hafnon (HfSiO4), H-H pair (H(i)–H(i)), charge 0, C2 symmetry, atom: one of the defect's two H, with 1 H and 1 Hf as neighbours | r2SCAN meta-GGA | bond angle H-H-Hf 80 degrees